Simulation summary

Crystal; Symmetry; System; Functional; Remark; Workfunction [eV]
BaMo3Se3; P6_3/m; (10-10)-oriented surface, slab thickness = 7.7 Å; HISS; doubtful; 2.66
Zr4NiGa; I422; (100)-oriented surface, slab thickness = 10.0 Å; r2SCAN; -; 3.05
Ti5Sb; Cmmm; (010)-oriented surface, slab thickness = 6.5 Å; SCAN+rVV10; -; 4.64
ZnIn2GeN4; I-42m; (100)-oriented surface, slab thickness = 11.9 Å; LDA; -; 5.96
Ti2CoIn; C2/m; (110)-oriented surface, slab thickness = 9.0 Å; r2SCAN; -; 3.21
PtCu2; P-3m1; (11-20) surface, 5.3 Å film; r2SCAN+SOC; -; 4.71
Ag4Cu; P4/mmm; (110)-oriented surface, slab thickness = 4.0 Å; r2SCAN+D3(BJ); -; 4.24
θ-CuGa2; -; (001)-oriented surface, slab thickness = 11.5 Å; v2-sregTM; -; 4.78
C11b MoGe2; -; (100)-oriented surface, slab thickness = 4.9 Å; HSE06; -; 4.80
RuAl2; I4/mmm; (001)-oriented surface, slab thickness = 4.2 Å; LDA; -; 3.59
LaCoGe3; I4mm; (100)-oriented surface, slab thickness = 6.5 Å; r2SCAN+rVV10; -; 4.05
TiV2N; P4/nmm; (100) surface, 4.5 Å film; PBEsol; -; 3.63